Calculated properties

Task: estimate the DFT (r2SCAN) result for Gd2 Mo1 O6 in I-42m.
Answer: E_form -3.07 eV/atom

Task: estimate the DFT (r2SCAN) result for Ba1 K2 Np1 O5 in Immm.
Answer: E_form -2.76 eV/atom

Task: estimate the r2SCAN+rVV10 result for C12H13N3O3 in P-1.
Answer: E_form -0.26 eV/atom

Task: estimate the DFT (r2SCAN) result for MoCrAs2 in Pmc21.
Answer: E_form -0.27 eV/atom

Q: What does r2SCAN+rVV10 give for C16H14N4O2S in P-1?
A: The E_form is -0.06 eV/atom.

Task: estimate the r2SCAN+U result for Sr2YMnO5 in Cmc21.
Answer: E_form -3.01 eV/atom

Q: What does DFT (r2SCAN) give for Au1 C2 Hf4 In1 in P-6m2?
A: The E_form is -0.79 eV/atom.

Task: estimate the DFT (r2SCAN) result for C1 Co2 Mn1 Sc1 in P4/mmm.
Answer: E_form -0.13 eV/atom

Task: estimate the DFT (r2SCAN) result for V2Ru3Ge in Cmmm.
Answer: E_form -0.36 eV/atom

Q: What does DFT (r2SCAN) give for Au1 Ba2 O3 in Cmcm?
A: The E_form is -2.10 eV/atom.

Task: estimate the DFT (r2SCAN) result for Co6 Hf3 Si2 in Im-3m.
Answer: E_form -0.50 eV/atom

Task: estimate the r2SCAN+rVV10 result for Cl8 Na1 Pb2 Pu1 in P2/m.
Answer: E_form -1.86 eV/atom